Computed values

La₂Au₃Zn₄Ga [P4̄m2, No. 115] by r2SCAN-L => density of states within about 0.4 eV of the Fermi level 0.624 states/eV per atom
2H-SiC [P6₃mc, No. 186], Se_Si center, 1 in 18 by SCAN0 => calculated widest gap near the Fermi level 1.347 eV, calculated gap between filled and empty levels 1.244 eV [measured: undoped SiC (2H, P63mc): band gap 3.3 eV (indirect)]
TaMo₃ReS₁₀ [Cm, No. 8] by r2SCAN+rVV10 (remark: doubtful: it includes the strain energy of another functional's geometry) => formation energy -1.0 eV/atom
Bi₆WO₁₂ [R3̄, No. 148] by r2SCAN => lattice constant a 10.45 Å, lattice constant c 9.352 Å
Y5Rh2Pt [Fmmm], neutral Y-on-Rh antisite, 32-atom cell by PBEsol => density of states within about 0.4 eV of the Fermi level 0.986 states/eV per atom
SrMg2Rh [R3m], (11-20) surface, 11.5 Å film by r2SCAN => calculated band gap 0.0 eV
double perovskite Ca₂FeMoO₆, (010) slab, 5.5 Å film by PBEsol (remark: doubtful: the gap is so narrow that the bands may be crossed or inverted) => calculated band gap 0.0 eV
FeP4 [C2221] by r2SCAN => formation energy -0.3 eV/atom
CoAu₅ [P4/mmm, No. 123], (101) slab, 11.1 Å film by PBEsol => surface energy 1.3 J/m2
Ta2NbMo8 [C2/m], (100) surface, 7.8 Å film by HSE12s => density of states within about 0.2 eV of the Fermi level 0.899 states/eV per atom
bixbyite In2O3 [Ia-3], Mn substituting for In (site 1 of 2), 1 in 16 by PBEsol => net spin moment of the cell 3.926 μB, largest spin moment on one atom 3.335 μB
KCaBiI₆ [P312, No. 149], (112̄0) slab, 15.8 Å film by r2SCAN => calculated band gap 2.4 eV
Sn3Br2I4 [P-3m1], neutral I vacancy (site 2 of 2), 36-atom cell, from the pure elements by rVV10 => formation energy 2.7 eV
ZrS2 [R-3m], sheet, 1 layer by HISS => electron affinity 5.1 eV
Ca₃Sn [P6₃/m, No. 176], (101̄0) slab, 12.4 Å film by PBEsol => density of states within about 0.2 eV of the Fermi level 0.484 states/eV per atom
V₅Co [Cmmm, No. 65], (010) slab, 12.2 Å film by HISS => density of states within about 0.2 eV of the Fermi level 0.621 states/eV per atom
ordered Zr₄PtIn₁.₅Ga₁.₅ [I4/mmm, No. 139] by PBEsol => volume 19 Å³/atom
B20 NiSi [P213], Cd substituting for Si, 1 in 16 by r2SCAN+SOC (remark: doubtful: it includes the strain energy of another functional's geometry) => substitution energy 0.4 eV
NpO2 [Fm-3m], (110) surface, 9.4 Å film by PBEsol => mean distance to the nearest neighbour 2.238 Å, distance between the film's outermost nuclei 7.459 Å, shortest distance between two atoms 2.189 Å
CuSiO₃ [Pmma, No. 51], C_O center (2-fold site), 1 in 24 by PBEsol+DMFT (remark: not the ground state) => largest lasting moment of a d shell in the paramagnet 0.861 μB, largest instantaneous moment of a d shell 0.991 μB
Zr₂GaSb₃ [P4̄m2, No. 115], Pb_Ga center, 1 in 4 by r2SCAN => lattice constant a 3.975 Å, lattice constant c 8.788 Å, mean distance from the doped site to its 8 nearest neighbours 3.001 Å, change in volume per atom 2.425 %
CsH₂N [P2₁/m, No. 11], (110) slab, 9.6 Å film by PBEsol => surface energy 0.1 J/m2
Sr3Fe2GaO9 [P-3m1], neutral Fe vacancy, 45-atom cell, from the pure elements by HSE06 (remark: doubtful: it includes the strain energy of another functional's geometry) => formation energy 9.6 eV
HfCuZn [P6̄m2, No. 187] by PBEsol => formation energy -0.2 eV/atom